Q: What does PET-OMat-S (machine-learned potential) give for tetragonal O4RuW (space group P-42_1m, no. 113) (2/2 SL)?
A: The K0 is 235 GPa.

Task: estimate the PET-MAD-S 1.6 (machine-learned potential) result for Ta2Te2Se3S3 (space group Pm) (1 + 1 superlattice).
Answer: K0 34 GPa

Task: estimate the PET-OMat-S (machine-learned potential) result for trigonal C2Mo2NbTa (space group P3m1, no. 156).
Answer: K0 241 GPa

Task: estimate the PET-OMat-S (machine-learned potential) result for bct tin (space group I4/mmm, no. 139) (remark: doubtful: it relaxed to a cell whose proportions differ from the given one's by over 8%).
Answer: K0 49 GPa
When Sn (I4/mmm) is measured, the bulk modulus is 56.65 GPa (body-centered tetragonal, high-pressure phase, extrapolated to zero pressure, diamond anvil XRD).

Task: estimate the DFT (r2SCAN) result for hexagonal AgBaSb (space group P6_3/mmc, no. 194).
Answer: K0 44 GPa

Task: estimate the MACE-MPA-0 (machine-learned potential) result for tetragonal Ba4BiOSb (space group I4mm, no. 107).
Answer: K0 27 GPa

Q: What does PET-OMat-S (machine-learned potential) give for orthorhombic AlGaPt2Rh (space group Cmmm, no. 65) (1/1 SL)?
A: The K0 is 175 GPa.

Task: estimate the PET-OMat-S (machine-learned potential) result for tetragonal Co3RuSi4Y2 (space group P-4m2, no. 115).
Answer: K0 143 GPa